monoclinic Zn₂Ag₅Sr₅ (C2/m) was studied in DFT (r2SCAN), where its interband ε2 (0.5 eV) equals 80, its interband ε2 (0.75 eV) equals 49, its interband ε2 (1 eV) equals 31, its interband ε2 (1.25 eV) equals 21, its interband ε2 (1.5 eV) equals 15 and its interband ε2 (2 eV) equals 9.5.
orthorhombic In₄SrBa (Imm2) was studied in DFT (r2SCAN), where its interband ε2 (3 eV) equals 14 and its interband ε2 (5 eV) equals 3.6.
Within DFT (r2SCAN), tetragonal Ni₂Ti₂Sc (P4/mbm) is found to have an interband ε2 (0.5 eV) of 76, an interband ε2 (0.75 eV) of 56, an interband ε2 (1 eV) of 47, an interband ε2 (1.25 eV) of 41, an interband ε2 (1.5 eV) of 30 and an interband ε2 (2 eV) of 17.
orthorhombic AlTaB₄ (Immm) was studied in DFT (r2SCAN), where its interband ε2 (3 eV) equals 13 and its interband ε2 (5 eV) equals 12.
Within DFT (r2SCAN), monoclinic Bi₅Rh₂Mg₄ (P2/m) is found to have an interband ε2 (0.5 eV) of 62, an interband ε2 (0.75 eV) of 48, an interband ε2 (1 eV) of 35, an interband ε2 (1.25 eV) of 28, an interband ε2 (1.5 eV) of 26 and an interband ε2 (2 eV) of 16.
Within DFT (r2SCAN), orthorhombic PtPdLa₂ (Amm2) is found to have an interband ε2 (0.5 eV) of 34, an interband ε2 (0.75 eV) of 23, an interband ε2 (1 eV) of 13, an interband ε2 (1.25 eV) of 11, an interband ε2 (1.5 eV) of 12 and an interband ε2 (2 eV) of 16.
BaSr2Cd4 (Immm) was studied in DFT (r2SCAN), where its interband ε2 (3 eV) equals 3.3 and its interband ε2 (5 eV) equals 3.1.
PbZr2O2 (I4/mmm) was studied in DFT (r2SCAN), where its interband ε2 (3 eV) equals 15 and its interband ε2 (5 eV) equals 6.3.
Within DFT (r2SCAN), CaMgAu4Sn2 (R-3m) is found to have an interband ε2 (0.5 eV) of 107, an interband ε2 (0.75 eV) of 101, an interband ε2 (1 eV) of 44, an interband ε2 (1.25 eV) of 30, an interband ε2 (1.5 eV) of 28 and an interband ε2 (2 eV) of 20.
tetragonal BiSnPd₆ (P4/mmm) was studied in DFT (r2SCAN), where its interband ε2 (3 eV) equals 12 and its interband ε2 (5 eV) equals 6.9.
monoclinic PdSrSi (P2₁/c) was studied in DFT (r2SCAN), where its interband ε2 (3 eV) equals 8.1 and its interband ε2 (5 eV) equals 4.9.
Within DFT (r2SCAN), orthorhombic AlNi₅P₂ (Immm) is found to have an interband ε2 (3 eV) of 8.7 and an interband ε2 (5 eV) of 8.3.